Simulation summary

hybrid DFT (HSE06) run on MgGeP2 (P-4m2), point defect V_P^0, 32-atom cell, from the pure elements (remark: doubtful: it includes the strain energy of another functional's geometry) finished: defect formation energy = 2.01 eV
hybrid DFT (HSE06) run on BaSi (Pnma) finished: theoretical energy gap = 0.00 eV
PBEsol+DMFT run on NiBiF5 (C2/c), point defect Si_Bi, 1 in 4 (remark: not the ground state) finished: maximum dynamically screened moment of a d shell in the paramagnetic state = 1.945 Bohr magnetons, maximum instantaneous local moment of a d shell = 1.960 Bohr magnetons
MACE-MPA-0 (machine-learned potential) run on Fe2Pt2Cu3Ni3 (Pm) finished: transverse wave speed cT in a polycrystalline solid = 2.505 km/s, Debye temperature (elastic) = 357.2 K
DFT (r2SCAN) run on InAl2B (C2/m) finished: mean atomic volume = 18.0 Å³ per atom
rev-vdW-DF2 run on (101)-oriented Nb5WMo4 surface (P4/mmm), 6.3 Å film (remark: doubtful: it includes the strain energy of another functional's geometry) finished: surface formation energy = 3.40 J m-2
r2SCAN+SOC run on ZnSn2 (Fm-3m), Hg substituting for Zn, 1 in 8 (remark: doubtful) finished: density of states N(E) averaged over approximately EF ± 0.4 eV = 0.321 states/eV per atom
DFT (PBEsol) run on Zr3Ta5C8 (Cm) finished: density of states N(E) averaged over approximately EF ± 0.4 eV = 0.277 states/eV per atom
r2SCANh run on Tl2MnBr6 (Fm-3m) (remark: doubtful) finished: theoretical energy gap = 0.83 eV
hybrid DFT (HSE06) run on Y2GaSi2, (100) film, about 8 Å thick (on the ordered crystal's own axes), with La for the outermost Y finished: WF = 2.91 eV
DFT (PBEsol) run on (010)-oriented Sc6Zn5Si surface (Cmmm), 7.0 Å film finished: surface formation energy = 1.46 J m-2
DFT (PBEsol) run on Ti3AuC (Cmcm), N substituting for C, 1 in 6 finished: substitution energy E_sub = -2.20 eV
HSEsol run on cubic Cu3N, point defect Si_N, 11.1% Si finished: theoretical largest gap near EF = 0.343 eV, theoretical occupied-unoccupied gap = 0.223 eV, net spin magnetisation per cell = 1 Bohr magnetons, largest on-site spin moment = 0.156 Bohr magnetons [experiment: undoped Cu3N (Pm-3m): band gap = 1.75 eV]
MS-B86bl run on Sr2Cu4GeAs3 (P-4m2) finished: density of states N(E) averaged over approximately EF ± 0.4 eV = 0.309 states/eV per atom
GAM run on In3GaAsPSb2 (Amm2) finished: isotropic aggregate VP = 3.756 km/s, transverse wave speed cT in a polycrystalline solid = 2.195 km/s, Debye temperature (elastic) = 228.8 K
DFT (r2SCAN) run on (11-20)-oriented Hf3N4 surface (R-3m), 5.1 Å film finished: ionisation energy = 3.31 eV